Simulation summary

When Ba3TiO5 (space group I4/mcm) is calculated with r2SCAN, the formation enthalpy is -3.2 eV/atom.